compound & symmetry & case & method & remark & result \\
\hline
β-silicon nitride & - & Si-site Pt, net spin moment: 0 μB for charge -2, 1 μB for charge -3 & r2SCAN + one-dimensional multiphonon theory with HSE06 coupling & the spin is unsure; one vibration describes it poorly; the repulsion is overstated; depends on where the coupling is taken; such values missed their lab check badly, and real capture can be far faster & direct multiphonon capture cross-section at 300 K (electron capture at charge -2) 3.2e-22 cm² \\
B-tantala & - & Ta-site La, chemical potentials referenced to the elemental phases & r2SCAN with HSE06 band edges & not converged with the cell's size; not checked against measurements & formation energy with Fermi level in mid gap 2.29 eV; most stable charge with Fermi level in mid gap -2 e \\
fluorinated m-HfO$_{2}$($\bar{1}$11) (18.3 F/nm²) & - & one impact of a neutral 5 eV F atom, normal incidence, impact parameters 1.14 Å to F (1.0 Å above the surface) and 1.30 Å to Hf (0.5 Å below), slab at 0 K, depth measured from the topmost host atom, positive inward & r2SCAN molecular dynamics & one trajectory, not a mean & depth of the projectile (at 58.3 fs) -0.61 Å; depth of the projectile (at 100.3 fs) -0.82 Å; depth of the projectile (at 139.3 fs) -0.61 Å; depth of the projectile (at 169.3 fs) -1.13 Å; depth of the projectile (at 211.3 fs) -1.25 Å \\
α-cristobalite SiO2(101) with 4.9 single silanols per nm² & - & band of the O-H stretch of OH bonded to Hf (one mode per cell) at the reacting site after the step Hf-O-H* + HfCl4 → Hf-O-HfCl3* + HCl (earlier: HfCl4 binds at O-H and loses Cl as HCl, then H2O replaces the grafted group's Cl with OH, releasing HCl (three times)), 1.6 nm² cell & r2SCAN+rVV10 & the product may have lower forms & mean length of the stretching bonds 0.958 Å; Cartesian force constant between the bond's two atoms (along the bond) 51.3 eV/Å² \\
amorphous InGaZnO$_{4}$ (quenching rate = 270 K/ps) with one O atom replaced by N & - & O site with d(O–Ga) = 1.82 Å and d(O–In) = 2.13, 2.18 Å in the defect-free cell & HISS & a learned potential made the glass; not checked against measurements, and a related check on crystals missed; a single hole may be bound too weakly; one site in one model & effective correlation energy U 0.87 eV \\
clean copper (111) surface & - & ordered monolayer of the alkyne C6H10 (R-C≡CH → RCC* + ½ H2, R = butyl), molecules packed at 4.55 per nm², 1 to a cell & r2SCAN+rVV10 on rev-vdW-DF2 geometries & not checked against measurements & reaction energy per molecule (from the uncoated surface and the gas, negative if favourable) -1.16 eV; work function of the uncoated surface 4.94 eV \\
bare Mo(110) & - & adsorbed product of the step W(CO)5* → W(CO)4* + CO* (earlier: W(CO)6 dissociates at its bond to CO), coverage 0.89 per nm² & r2SCAN on r2SCAN+rVV10 geometries & the product may have lower forms & work function with the adsorbate 5.03 eV \\
cubic InAs (indium arsenide) & F$\bar{4}$3m & 1/6[11$\bar{2}$](111) slip, glide-type plane, not shuffle & LDA on r2SCAN geometries & not checked against measurements & unstable stacking fault energy (relaxed only along the normal) 1094 mJ/m²; fault energy after the whole slip (relaxed only along the normal) 38.8 mJ/m² \\
Si(100)-(2×1), with one OH and one H on each dimer, and every OH on the same side of the row & - & band of the bend of OH bonded to Si (mixed with the motion of the slab's own bonds; 4 modes per cell), 1.2 nm² cell & r2SCAN+rVV10 & - & harmonic wavenumber of the band's lowest mode 890 cm-1; harmonic wavenumber of the band's highest mode 915 cm-1 \\
pristine Ru(0001) & - & reaction Hthd → thd* + H* (by O-H scission; Hthd = 2,2,6,6-tetramethyl-3,5-heptanedione (enol)), A = 1.57 nm², P = 10 Pa & transition-state theory on r2SCAN+rVV10 & this method missed its lab check on sticking probabilities; with estimated vibrations & log10 of the net rate per site in s⁻¹, ignoring competing reactions (150 °C) 4.3; log10 of the net rate per site in s⁻¹, ignoring competing reactions (250 °C) 4.2; log10 of the net rate per site in s⁻¹, ignoring competing reactions (350 °C) 4.2; log10 of the net rate per site in s⁻¹, ignoring competing reactions (450 °C) 4.2 \\
complex formation equilibrium CH$_{4}$N$_{2}$O + [Cu(H$_{2}$O)$_{6}$]²⁺ ⇌ [Cu(CH$_{4}$N$_{2}$O)(H$_{2}$O)$_{5}$]²⁺ + H$_{2}$O in aqueous medium & - & ligand, in any protonation state: urea & PBE0-D3(BJ)/SMD//B3LYP-D4 with 12 explicit outer waters & the same calculation in ωB97M-V/SMD missed its lab check; the method's mean absolute error on like measurements is 2.2 log units & log10 of the binding constant at 25 °C 0.8 \\
amorphous WO$_{3}$ with 4.1 OH/nm² (model of the native oxide on W) & - & reaction O-[C3H9Si]* + MoCl5 → O-MoCl4* + [C3H9Si]Cl at a full inhibitor layer of (dimethylamino)trimethylsilane (bound by SiMe3(NMe2) + H* → SiC3H9* + C2H7N; 2.7 per nm²), less one molecule per cell,, A = 1.46 nm², P = 10 Pa & transition-state theory on HSE06-D3(BJ)//r2SCAN+rVV10 & not checked against measurements; an unconfirmed saddle; one patch of a glass that a learned potential made; with estimated vibrations & log10 of the rate constant of the reaction from the adsorbed state in s⁻¹ (400 °C) -11.3 \\
cubic SiC (silicon carbide) & F$\bar{4}$3m & (111) ISF, ε$_{⊥}$ = +3% (tension positive), energies as enthalpies at the resulting constant normal stress, period 52 Å & TASK on r2SCAN geometries & not checked against measurements; a shift away from the gap comes only from the repetition; not converged with the faults' spacing & computed band gap narrowing 0.018 eV; valence band edge relative to the perfect crystal's 0.052 eV; conduction band edge relative to the perfect crystal's 0.034 eV \\
hydroxylated rutile SnO2(110), with 4.7 terminal OH and 4.7 bridging OH per nm², after adsorbing 0.8 HCl per nm² & - & reaction HCl(g) → HCl(surface, split or whole), simulation cell with a 1.29 nm² cross-section parallel to the surface & r2SCAN+rVV10 & not checked against measurements; sensitive to the slab's thickness & mean reaction energy (from zero up to this coverage) -1.06 eV \\
Si–Si bond cleavage by aqueous OH⁻ at the (100)-like SiH(OH)-Si edge site of the H-terminated Si10 cage cluster & - & 3 additional explicit H₂O, etchant at 1 mol L⁻¹, associative reaction path & LC-ωPBE-D3(BJ)/SMD//B3LYP-D4 & this method missed its lab check; the change with temperature is unreliable & log10 of the Eyring rate per bond in s⁻¹ (80 °C, 1 mol/L of etchant) 3.7 \\
TaN & P-6m2 & Al migration by the interstitial mechanism & RPBE on r2SCAN geometries & not checked against measurements & migration barrier (within the (001) plane) 2.31 eV; upper bound on the migration barrier (in all three dimensions) 3.90 eV; solution energy at the highest saddle (against bulk Al) 11.58 eV \\